| compound | space group | functional | result | experiment |
|---|---|---|---|---|
| Y3Au5 | P-62m | DFT (r2SCAN) | elastic constant C33 132.4 GPa; elastic constant C44 34.98 GPa; Poisson's ratio (Hill average) 0.347; longitudinal speed of sound in a polycrystal 3.524 km/s; transverse speed of sound in a polycrystal 1.706 km/s; elastic Debye temperature 203.3 K | - |
| ZrPt7Si2 | I4/mmm | DFT (PBEsol) | elastic constant C33 375.7 GPa; elastic constant C44 81.59 GPa; Poisson's ratio (Hill average) 0.330; longitudinal speed of sound in a polycrystal 4.734 km/s; transverse speed of sound in a polycrystal 2.385 km/s; elastic Debye temperature 319.0 K | - |
| Sc3AuAl2 | P4/mmm | hybrid DFT (HSE06) | elastic constant C33 125.1 GPa; elastic constant C44 77.00 GPa; Poisson's ratio (Hill average) 0.276; longitudinal speed of sound in a polycrystal 5.258 km/s; transverse speed of sound in a polycrystal 2.923 km/s; elastic Debye temperature 360.7 K | - |
| germanium disulfide | P42/nmc | rev-vdW-DF2 | elastic constant C33 27.60 GPa; elastic constant C44 13.54 GPa; Poisson's ratio (Hill average) 0.263 | - |
| TaRh5Ga4 | P4/mmm | DFT (PBEsol) | elastic constant C33 316.1 GPa; elastic constant C44 102.7 GPa; Poisson's ratio (Hill average) 0.324; longitudinal speed of sound in a polycrystal 5.411 km/s; transverse speed of sound in a polycrystal 2.762 km/s; elastic Debye temperature 384.3 K | - |
| Sc5RuPd4 | P4/mmm | DFT (PBEsol) | elastic constant C33 188.6 GPa; elastic constant C44 51.53 GPa; Poisson's ratio (Hill average) 0.330; longitudinal speed of sound in a polycrystal 5.201 km/s; transverse speed of sound in a polycrystal 2.622 km/s; elastic Debye temperature 339.9 K | - |
| LaNiCu2 | P63/mmc | optPBE-vdW | elastic constant C33 117.9 GPa; elastic constant C44 16.71 GPa; Poisson's ratio (Hill average) 0.382 | - |
| MgNiSi | P4/nmm | WC | elastic constant C33 169.0 GPa; elastic constant C44 42.51 GPa; Poisson's ratio (Hill average) 0.297; longitudinal speed of sound in a polycrystal 6.234 km/s; transverse speed of sound in a polycrystal 3.352 km/s; elastic Debye temperature 451.6 K | - |
| corundum-type titanium(III) oxide | - | DFT (r2SCAN) | elastic constant C33 321.1 GPa; elastic constant C44 112.3 GPa; Poisson's ratio (Hill average) 0.317; longitudinal speed of sound in a polycrystal 8.841 km/s; transverse speed of sound in a polycrystal 4.581 km/s; elastic Debye temperature 701.4 K | Poisson's ratio = 0.302 (α-Al2O3 type, 296 K, Hill average of single-crystal constants, ultrasonic pulse), longitudinal speed of sound = 8.535 km/s (α-Al2O3 type, 296 K, Hill average of single-crystal constants, ultrasonic pulse), transverse speed of sound = 4.529 km/s (α-Al2O3 type, 300 K, Hill average of single-crystal constants, ultrasonic pulse), Debye temperature = 691.7 K (α-Al2O3 type (trigonal), single crystal, 296 K, from elastic constants, from Hill average moduli, ultrasonic pulse) |
| ScZr4Ru5 | P4/mmm | DFT (PBEsol) | elastic constant C33 347.4 GPa; elastic constant C44 66.07 GPa; Poisson's ratio (Hill average) 0.305; longitudinal speed of sound in a polycrystal 5.758 km/s; transverse speed of sound in a polycrystal 3.052 km/s; elastic Debye temperature 397.2 K | - |
| YFe2GeP | I4mm | DFT (PBEsol) | elastic constant C33 231.3 GPa; elastic constant C44 107.2 GPa; Poisson's ratio (Hill average) 0.238; longitudinal speed of sound in a polycrystal 6.441 km/s; transverse speed of sound in a polycrystal 3.777 km/s; elastic Debye temperature 512.5 K | - |
| VZn2Ga | P4/mmm | DFT (r2SCAN) | elastic constant C33 235.5 GPa; elastic constant C44 92.32 GPa; Poisson's ratio (Hill average) 0.239; longitudinal speed of sound in a polycrystal 5.711 km/s; transverse speed of sound in a polycrystal 3.346 km/s; elastic Debye temperature 461.7 K | - |
| Ta3Nb2V2N7 | P3m1 | DFT (PBEsol) | elastic constant C33 847.7 GPa; elastic constant C44 240.9 GPa; Poisson's ratio (Hill average) 0.215 | - |
| SrRhGa | P4/nmm | DFT (PBEsol) | elastic constant C33 40.99 GPa; elastic constant C44 23.52 GPa; Poisson's ratio (Hill average) 0.219; longitudinal speed of sound in a polycrystal 3.576 km/s; transverse speed of sound in a polycrystal 2.145 km/s; elastic Debye temperature 247.7 K | - |
| TaW3GeSi7 | P4mm | DFT (PBEsol) | elastic constant C33 506.3 GPa; elastic constant C44 206.2 GPa; Poisson's ratio (Hill average) 0.192 | - |
| Zr3Ge2 | P4/mbm | hybrid DFT (HSE06) | elastic constant C33 203.7 GPa; elastic constant C44 106.0 GPa; Poisson's ratio (Hill average) 0.222 | - |